{"formula": "Pb3SSeTe", "sg": "P21/m", "case": "I_Se, substituted fraction x = 1/4", "xc": "r2SCAN meta-GGA", "lattice constant a [Å]": 8.638, "lattice constant b [Å]": 4.419, "lattice constant c [Å]": 11.05, "mean distance from the doped site to its 4 nearest neighbours [Å]": 3.307, "change in volume per atom [%]": 0.794}
{"formula": "MgAgF4", "sg": "P21/c", "case": "(001) surface, 10.8 Å film", "xc": "r2SCAN meta-GGA", "surface energy [J/m²]": 0.6}
{"formula": "Ti2VSi2", "sg": "P4/mbm", "case": "As_Si, substituted fraction x = 1/12", "xc": "BLYP", "density of states within about 0.4 eV of the Fermi level [states/eV per atom]": 0.634}
{"formula": "TlMnSbI6", "sg": "P312", "case": "neutral I vacancy, 27-atom cell, from the pure elements", "xc": "r2SCAN meta-GGA", "defect formation energy [eV]": 2.0}
{"formula": "AgH3NBr", "sg": "P21/m", "case": "P_N, substituted fraction x = 1/12", "xc": "DFT (PBEsol)", "substitution energy [eV]": 1.6}
{"formula": "Hf4GeC2Bi", "sg": "P-6m2", "case": "(11-20) surface, 8.3 Å film", "xc": "HISS", "density of states within about 0.2 eV of the Fermi level [states/eV per atom]": 0.307}
{"formula": "HfZr3Zn2In5", "sg": "Pm", "xc": "DFT (PBEsol)", "density of states within about 0.4 eV of the Fermi level [states/eV per atom]": 0.466, "shear modulus (Hill average) [GPa]": 58.69, "Young's modulus (Hill average) [GPa]": 147.6, "highest zone-centre vibration of the computed cell [cm⁻¹]": 222.3, "energy of mixing from Zr4Zn2In5 and Hf4Zn2In5 in the P2/m structure [meV/atom]": -2.470, "Poisson's ratio (Hill average)": 0.257}
{"formula": "FePt2Ga", "sg": "I4/mmm", "case": "(100) slab, t_film = 5.8 Å", "xc": "HSE06 hybrid DFT", "remark": "doubtful: the cells may be in different spin or electronic states, so their differences needn't come from the stated change", "work function [eV]": 4.5}
{"formula": "perovskite rubidium copper trifluoride", "sg": "I4/mcm", "case": "(100) slab, t_film = 11.8 Å", "xc": "r2SCAN meta-GGA", "density of states within about 0.2 eV of the Fermi level [states/eV per atom]": 0.251}
{"formula": "TlInF3", "sg": "C2/m", "xc": "DFT (PBEsol)", "bulk modulus [GPa]": 28}
{"formula": "SrLaCuTe3", "sg": "P21/m", "case": "(010) slab, t_film = 6.6 Å", "xc": "HSE06 hybrid DFT", "surface energy [J/m²]": 0.6}
{"formula": "Mg2Pd2Ga3", "case": "(001) surface slab, ca. 12 Å thick, in the ordered crystal's own setting, outermost Ga sites occupied by In", "xc": "DFT (PBEsol)", "work function [eV]": 4.0}
{"formula": "BaSrAu2Sn", "sg": "C2", "xc": "SCAN+rVV10", "density of states within about 0.4 eV of the Fermi level [states/eV per atom]": 0.352}
{"formula": "CsKTeCl4I2", "sg": "I-4m2", "xc": "r2SCAN meta-GGA", "onset of strong absorption (10 per μm) [eV]": 2.333, "reflectance at 589 nm [%]": 21.47, "refractive index at 589 nm": 2.727, "extinction coefficient at 589 nm": 0.006, "refractive index at 193 nm": 1.376}
{"formula": "Ti2WRu", "sg": "P4/mmm", "case": "(110) slab, t_film = 4.3 Å", "xc": "optB88-vdW", "work function [eV]": 4.2}
{"formula": "LiMgPtSb", "sg": "F-43m", "case": "(110) surface, 9.1 Å film", "xc": "r2SCAN meta-GGA", "mean distance to the nearest neighbour [Å]": 2.688, "distance between the film's outermost nuclei [Å]": 9.640, "shortest distance between two atoms [Å]": 2.613}
{"formula": "Nb6Mo5Ge", "sg": "C2/m", "xc": "DFT (PBEsol)", "density of states within about 0.4 eV of the Fermi level [states/eV per atom]": 0.630}
{"formula": "LaYBC2", "sg": "I4mm", "case": "(100) surface, 9.4 Å film", "xc": "HSE06 hybrid DFT", "remark": "doubtful: it includes the strain energy of another functional's geometry", "surface energy [J/m²]": 1.5}
{"formula": "Mg2Cd3S5", "sg": "I-4m2", "case": "(100) slab, t_film = 6.1 Å", "xc": "WC", "surface energy [J/m²]": 0.6}
{"formula": "SnGe", "sg": "Cm", "xc": "DFT (PBEsol)", "density of states within about 0.4 eV of the Fermi level [states/eV per atom]": 0.121}
{"formula": "cubic zirconium trialuminide", "case": "(111) slab, t_film = 7.1 Å", "xc": "TASK", "work function [eV]": 4.4, "measured": "ZrAl3 (phase not stated): work function = 3.31 eV (1400 K, approximate)"}
{"formula": "Hf3VS4Se4", "sg": "Pm", "xc": "rVV10", "computed band gap [eV]": 0.0}
{"formula": "BiRhF6", "sg": "R-3", "case": "Co substituting for Rh, 1 in 4", "xc": "r2SCAN meta-GGA", "remark": "doubtful: the run may have ended in a false, metastable or unconverged electronic or spin state", "substitution energy [eV]": -1.3}
{"formula": "Mg2Pd", "sg": "I41/amd", "case": "neutral Mg vacancy (14-fold site), 48-atom cell", "xc": "r2SCAN+SOC", "density of states within about 0.4 eV of the Fermi level [states/eV per atom]": 0.364}
{"formula": "YSc5Ni2Zn4", "sg": "C2/m", "xc": "HSE06 hybrid DFT", "energy of formation [eV per atom]": -0.4}
{"formula": "Co4GaSe8", "sg": "F-43m", "xc": "DFT (PBEsol)", "lowest optical phonon at the zone centre (negative if imaginary) [cm⁻¹]": 97.84}
{"formula": "Ta3Nb8", "sg": "C2/m", "case": "(001) surface, 18.6 Å film", "xc": "SOGGA", "remark": "doubtful: it includes the strain energy of another functional's geometry", "surface energy [J/m²]": 2.9}
{"formula": "Zr2InSn", "sg": "P4/mmm", "case": "neutral Sn vacancy, 32-atom cell, from the pure elements", "xc": "DFT-LDA", "remark": "doubtful: it includes the strain energy of another functional's geometry", "defect formation energy [eV]": 2.9}
{"formula": "V2AuS4", "sg": "Imm2", "xc": "r2SCAN meta-GGA", "energy of formation [eV per atom]": -0.9}
{"formula": "NaMnSi2O6", "sg": "C2/c", "case": "Pt substituting for Mn, 1 in 4", "xc": "DFT (PBEsol)", "substitution energy [eV]": 4.2}
{"formula": "CoNiB", "sg": "Fdd2", "case": "Ga substituting for Co, 1 in 8", "xc": "PET-OMat-S (machine-learned potential)", "substitution energy [eV]": 0.7}
{"formula": "Zr2Rh2Ag", "sg": "P4/mbm", "case": "(100) slab, t_film = 3.7 Å", "xc": "HSE06 hybrid DFT", "remark": "doubtful", "density of states within about 0.2 eV of the Fermi level [states/eV per atom]": 0.544}